Calculated properties

amorphous AlF₃ model, reaction AlCl2* + F* → Al vacancy + AlFCl2(g) at a top Al atom (originally bonded to 5 F), surface unit cell of 1.39 nm²
functional: RPBE//r2SCAN+rVV10
remark: not checked against measurements; one site of one small amorphous model
desorption energy of the etch product: 2.01 eV

Cl-covered monoclinic HfO₂(1̄11), 9.2 Cl atoms/nm², reaction HfI* + 3 Cl* → Hf vacancy + HfCl3I(g) at a top Hf atom (originally bonded to 4 O and 3 Cl), surface unit cell of 1.31 nm²
functional: rev-vdW-DF2//r2SCAN+rVV10
remark: not checked against measurements; includes the strain of a crowded layer; may include a rearrangement of the surface
desorption energy of the etch product: 1.15 eV